Crystal; Space group; Case; Method; Result
HfTiAs2Br2; -; sheet, +4% biaxial strain in its plane; HSE06; calculated energy band gap 2.27 eV
LiAg2Ga; No. 225; -; PBE+D3; "average DOS within approximately ±0.2 eV of the Fermi level 0.266 states/eV per atom; average vF 12.35 10⁵ m/s"